Task: estimate the r2SCAN shifted to the HSE06 gap result for NaCm(SO4)2 (P-1, No. 2).
Answer: refractive index at 589 nm (at 17° from c) 1.64, refractive index at 589 nm (at 10° from b) 1.65 and refractive index at 589 nm (at 13° from a) 1.68